DFT results

1. triclinic K$_{2}$ScInI$_{4}$Br$_{2}$ (P-1): DFT-r2SCAN static permittivity 13.2
2. tetragonal BaSiN$_{2}$ (I-42d), +1.6% biaxial strain in the (110) plane: SOGGA11 static permittivity 34.5
3. monoclinic ZnInGaTe$_{2}$Se$_{2}$ (C2): DFT-PBEsol (remark: doubtful) static permittivity 13.2
4. trigonal LaHfNbO$_{6}$ (P-31c): DFT-PBEsol static permittivity 30.0